First-principles data

Ba2CuUO6 (space group I4/m) by DFT-r2SCAN -> density 7.51 g/cm³, ΔE vs. competing phases 21 meV atom⁻¹, atomisation energy per atom 5.88 eV/atom
RbLa2Te3 (space group No. 194) by r2SCAN+rVV10 -> density 5.45 g/cm³, ΔE vs. competing phases 13 meV atom⁻¹, atomisation energy per atom 4.56 eV/atom, D(EF) 0.35 per eV per atom